At the TASK level, O vacancy near the amorphous Al2O3/amorphous SiO2 interface (depth in a-Al2O3 = 2.6 Å, relative to interface 1) (remark: one site in one model; the same calculation in HSE06 missed its lab check) shows a transition level above valence band of amorphous Al2O3 (+1/0) of 3.44 eV and a transition level above valence band of amorphous Al2O3 (0/-2) of 5.00 eV.